Calculated properties

crystal; space group; system; method; remark; result
Cu2Al3; P-3m1; Al_i, lowest-energy non-dumbbell interstitial found, in an open site; r2SCAN + dilute-defect thermodynamics; not checked against measurements; "apparent activation energy of defect formation at 300 °C in the perfectly stoichiometric compound 1.46 eV; effective formation energy at 300 °C with 0.2 at.% excess Al 1.36 eV; effective formation energy at 300 °C with 0.2 at.% excess Cu 1.52 eV"
zirconium trialuminide; I4/mmm; V_Al, D0_23 phase, Wyckoff position with multiplicity 4 and point symmetry mmm.; RPBE + dilute-defect thermodynamics; the same calculation in r2SCAN missed its lab check on diffusion in compounds; "apparent activation energy of defect formation at 300 °C in the perfectly stoichiometric compound 1.52 eV; effective formation energy at 300 °C with 0.2 at.% excess Al 1.98 eV; effective formation energy at 300 °C with 0.2 at.% excess Zr 1.16 eV"
Os2Al3; I4/mmm; Al_Os; RPBE + dilute-defect thermodynamics; "not checked against measurements; uses lower magnetic states in which it wasn't relaxed"; "apparent activation energy of defect formation at 300 °C in the perfectly stoichiometric compound 1.28 eV; effective formation energy at 300 °C with 0.2 at.% excess Al 0.00 eV; effective formation energy at 300 °C with 0.2 at.% excess Os 2.57 eV"
titanium monosilicide; Pnma; V_Si; PBEsol + dilute-defect thermodynamics; the same calculation in r2SCAN missed its lab check on diffusion in compounds; "apparent activation energy of defect formation at 300 °C in the perfectly stoichiometric compound 2.38 eV; effective formation energy at 300 °C with 0.2 at.% excess Si 4.07 eV; effective formation energy at 300 °C with 0.2 at.% excess Ti 0.72 eV"
Al2Ti; Cmmm; Al_i, near-⟨001⟩ Al-Al dumbbell on the Al sublattice, a axis shorter than b; r2SCAN + dilute-defect thermodynamics; "not checked against measurements; uses lower magnetic states in which it wasn't relaxed"; "apparent activation energy of defect formation at 300 °C in the perfectly stoichiometric compound 3.93 eV; effective formation energy at 300 °C with 0.2 at.% excess Al 3.55 eV; effective formation energy at 300 °C with 0.2 at.% excess Ti 4.32 eV"
Al3Hf; I4/mmm; Al_Hf, D0_22 structure; PBEsol + dilute-defect thermodynamics; not checked against measurements; "apparent activation energy of defect formation at 300 °C in the perfectly stoichiometric compound 1.93 eV; effective formation energy at 300 °C with 0.2 at.% excess Al 0.00 eV; effective formation energy at 300 °C with 0.2 at.% excess Hf 2.99 eV"
Al3Sc; Pm-3m; Sc on Al's site; PBEsol + dilute-defect thermodynamics; not checked against measurements; "apparent activation energy of defect formation at 300 °C in the perfectly stoichiometric compound 1.65 eV; effective formation energy at 300 °C with 0.2 at.% excess Al 3.36 eV; effective formation energy at 300 °C with 0.2 at.% excess Sc 0.00 eV"
PdAl; P213; Pd on Al's site; RPBE + dilute-defect thermodynamics; not checked against measurements; "apparent activation energy of defect formation at 300 °C in the perfectly stoichiometric compound 1.44 eV; effective formation energy at 300 °C with 0.2 at.% excess Al 2.87 eV; effective formation energy at 300 °C with 0.2 at.% excess Pd 0.00 eV"
niobium trialuminide; I4/mmm; V_Nb, D0_22 structure; RPBE + dilute-defect thermodynamics; the same calculation in r2SCAN missed its lab check on diffusion in compounds; "apparent activation energy of defect formation at 300 °C in the perfectly stoichiometric compound 1.62 eV; effective formation energy at 300 °C with 0.2 at.% excess Al 0.00 eV; effective formation energy at 300 °C with 0.2 at.% excess Nb 2.84 eV"
Al8Mo3; C2/m; Al_Mo, Wyckoff multiplicity 2, site symmetry 2/m, β = 101°; RPBE + dilute-defect thermodynamics; not checked against measurements; "apparent activation energy of defect formation at 300 °C in the perfectly stoichiometric compound 2.88 eV; effective formation energy at 300 °C with 0.2 at.% excess Al 1.01 eV; effective formation energy at 300 °C with 0.2 at.% excess Mo 4.48 eV"
Ru2Al3; I4/mmm; V_Ru; PBEsol + dilute-defect thermodynamics; "the same calculation in r2SCAN missed its lab check on diffusion in compounds; uses lower magnetic states in which it wasn't relaxed"; "apparent activation energy of defect formation at 300 °C in the perfectly stoichiometric compound 2.03 eV; effective formation energy at 300 °C with 0.2 at.% excess Al 0.93 eV; effective formation energy at 300 °C with 0.2 at.% excess Ru 3.14 eV"
nickel disilicide; Fm-3m; V_Si; PBEsol + dilute-defect thermodynamics; "the same calculation in r2SCAN missed its lab check on diffusion in compounds; which defect holds an off-stoichiometry is unsure"; "apparent activation energy of defect formation at 300 °C in the perfectly stoichiometric compound 0.75 eV; effective formation energy at 300 °C with 0.2 at.% excess Ni 0.45 eV; effective formation energy at 300 °C with 0.2 at.% excess Si 1.17 eV"
Mo5Si3; I4/mcm; Si on Mo's site, site of multiplicity 4 and symmetry -42m; RPBE + dilute-defect thermodynamics; not checked against measurements; "apparent activation energy of defect formation at 300 °C in the perfectly stoichiometric compound 1.58 eV; effective formation energy at 300 °C with 0.2 at.% excess Mo 2.59 eV; effective formation energy at 300 °C with 0.2 at.% excess Si 0.00 eV"
platinum dialuminide; Fm-3m; Pt_Al; RPBE + dilute-defect thermodynamics; not checked against measurements; "apparent activation energy of defect formation at 300 °C in the perfectly stoichiometric compound 2.47 eV; effective formation energy at 300 °C with 0.2 at.% excess Al 3.65 eV; effective formation energy at 300 °C with 0.2 at.% excess Pt 1.61 eV"
titanium disilicide; Fddd; Si_i, most favourable hollow-site position identified, excluding dumbbell configurations, axes labelled by increasing length from a to c; PBEsol + dilute-defect thermodynamics; not checked against measurements; "apparent activation energy of defect formation at 300 °C in the perfectly stoichiometric compound 2.55 eV; effective formation energy at 300 °C with 0.2 at.% excess Si 1.60 eV; effective formation energy at 300 °C with 0.2 at.% excess Ti 3.39 eV"
ZrAl; Cmcm; Zr_Al–Al_i defect pair, most stable configuration found; PBEsol + dilute-defect thermodynamics; not checked against measurements; "apparent activation energy of defect formation at 300 °C in the perfectly stoichiometric compound 3.33 eV; effective formation energy at 300 °C with 0.2 at.% excess Al 3.90 eV; effective formation energy at 300 °C with 0.2 at.% excess Zr 2.75 eV"
NiAl; Pm-3m; Ni vacancy; r2SCAN + dilute-defect thermodynamics; this method missed its lab check on diffusion in compounds; "apparent activation energy of defect formation at 300 °C in the perfectly stoichiometric compound 0.68 eV; effective formation energy at 300 °C with 0.2 at.% excess Al 0.00 eV; effective formation energy at 300 °C with 0.2 at.% excess Ni 1.02 eV"
Zr4Al3; P6/mmm; Zr vacancy, site of multiplicity 2 and symmetry -6m2; RPBE + dilute-defect thermodynamics; the same calculation in r2SCAN missed its lab check on diffusion in compounds; "apparent activation energy of defect formation at 300 °C in the perfectly stoichiometric compound 3.47 eV; effective formation energy at 300 °C with 0.2 at.% excess Al 2.86 eV; effective formation energy at 300 °C with 0.2 at.% excess Zr 4.08 eV"
Ru2Si; Pnma; Ru_i, ruthenium split-interstitial pair centered on an ruthenium lattice site, approx. ⟨010⟩-oriented; r2SCAN + dilute-defect thermodynamics; not checked against measurements; "apparent activation energy of defect formation at 300 °C in the perfectly stoichiometric compound 4.26 eV; effective formation energy at 300 °C with 0.2 at.% excess Ru 3.91 eV; effective formation energy at 300 °C with 0.2 at.% excess Si 4.62 eV"
rhodium monosilicide; P213; Si_Rh–Rh_i defect pair, most stable configuration found; PBEsol + dilute-defect thermodynamics; not checked against measurements; "apparent activation energy of defect formation at 300 °C in the perfectly stoichiometric compound 5.21 eV; effective formation energy at 300 °C with 0.2 at.% excess Rh 6.20 eV; effective formation energy at 300 °C with 0.2 at.% excess Si 3.89 eV"
titanium trialuminide; I4/mmm; Ti_Al, Al3Ti-type (D0_22) structure, site symmetry -4m2, multiplicity 4; RPBE + dilute-defect thermodynamics; not checked against measurements; "apparent activation energy of defect formation at 300 °C in the perfectly stoichiometric compound 1.65 eV; effective formation energy at 300 °C with 0.2 at.% excess Al 2.87 eV; effective formation energy at 300 °C with 0.2 at.% excess Ti 0.42 eV"
Pd2Si; P-62m; Pd on Si's site, site of multiplicity 1 and symmetry -62m; RPBE + dilute-defect thermodynamics; "not checked against measurements; the crystal distorts easily, so it may depend on the cell"; "apparent activation energy of defect formation at 300 °C in the perfectly stoichiometric compound 3.25 eV; effective formation energy at 300 °C with 0.2 at.% excess Pd 1.80 eV; effective formation energy at 300 °C with 0.2 at.% excess Si 4.07 eV"
dizirconium silicide; I4/mcm; Si_i, lowest-energy non-dumbbell interstitial found, in an open site; r2SCAN + dilute-defect thermodynamics; "not checked against measurements; uses lower magnetic states in which it wasn't relaxed"; "apparent activation energy of defect formation at 300 °C in the perfectly stoichiometric compound 3.95 eV; effective formation energy at 300 °C with 0.2 at.% excess Si 2.28 eV; effective formation energy at 300 °C with 0.2 at.% excess Zr 6.26 eV"
cobalt disilicide; Fm-3m; V_Si; RPBE + dilute-defect thermodynamics; the same calculation in r2SCAN missed its lab check on diffusion in compounds; "apparent activation energy of defect formation at 300 °C in the perfectly stoichiometric compound 2.04 eV; effective formation energy at 300 °C with 0.2 at.% excess Co 1.73 eV; effective formation energy at 300 °C with 0.2 at.% excess Si 2.22 eV"
calcium monosilicide; Cmcm; V_Si; PBEsol + dilute-defect thermodynamics; the same calculation in r2SCAN missed its lab check on diffusion in compounds; "apparent activation energy of defect formation at 300 °C in the perfectly stoichiometric compound 1.58 eV; effective formation energy at 300 °C with 0.2 at.% excess Ca 0.00 eV; effective formation energy at 300 °C with 0.2 at.% excess Si 2.55 eV"
Ni2Si; Pnma; Ni on Si's site; RPBE + dilute-defect thermodynamics; not checked against measurements; "apparent activation energy of defect formation at 300 °C in the perfectly stoichiometric compound 0.81 eV; effective formation energy at 300 °C with 0.2 at.% excess Ni 0.00 eV; effective formation energy at 300 °C with 0.2 at.% excess Si 3.19 eV"
trinickel silicide; Pm-3m; Ni_i, nickel split-interstitial pair centered on an nickel lattice site, approx. ⟨100⟩-oriented; PBEsol + dilute-defect thermodynamics; "not checked against measurements; uses lower magnetic states in which it wasn't relaxed"; "apparent activation energy of defect formation at 300 °C in the perfectly stoichiometric compound 3.58 eV; effective formation energy at 300 °C with 0.2 at.% excess Ni 3.28 eV; effective formation energy at 300 °C with 0.2 at.% excess Si 3.88 eV"
pentatitanium trisilicide; P63/mcm; Ti_Si; PBEsol + dilute-defect thermodynamics; not checked against measurements; "apparent activation energy of defect formation at 300 °C in the perfectly stoichiometric compound 1.45 eV; effective formation energy at 300 °C with 0.2 at.% excess Si 3.76 eV; effective formation energy at 300 °C with 0.2 at.% excess Ti 0.00 eV"
ditantalum silicide; I4/mcm; Ta_Si–Si_i defect pair, most stable configuration found; PBEsol + dilute-defect thermodynamics; not checked against measurements; "apparent activation energy of defect formation at 300 °C in the perfectly stoichiometric compound 7.12 eV; effective formation energy at 300 °C with 0.2 at.% excess Si 7.96 eV; effective formation energy at 300 °C with 0.2 at.% excess Ta 6.02 eV"
PtAl; P213; V_Pt; PBEsol + dilute-defect thermodynamics; the same calculation in r2SCAN missed its lab check on diffusion in compounds; "apparent activation energy of defect formation at 300 °C in the perfectly stoichiometric compound 1.56 eV; effective formation energy at 300 °C with 0.2 at.% excess Al 0.41 eV; effective formation energy at 300 °C with 0.2 at.% excess Pt 2.33 eV"
AuAl; P21/m; Au_i, Al-site Au-Al split-interstitial pair, most stable arrangement found, cell β = 92°; RPBE + dilute-defect thermodynamics; not checked against measurements; "apparent activation energy of defect formation at 300 °C in the perfectly stoichiometric compound 1.72 eV; effective formation energy at 300 °C with 0.2 at.% excess Al 2.07 eV; effective formation energy at 300 °C with 0.2 at.% excess Au 1.16 eV"
ScAl; Pm-3m; Sc_Al; r2SCAN + dilute-defect thermodynamics; not checked against measurements; "apparent activation energy of defect formation at 300 °C in the perfectly stoichiometric compound 0.82 eV; effective formation energy at 300 °C with 0.2 at.% excess Al 1.95 eV; effective formation energy at 300 °C with 0.2 at.% excess Sc 0.00 eV"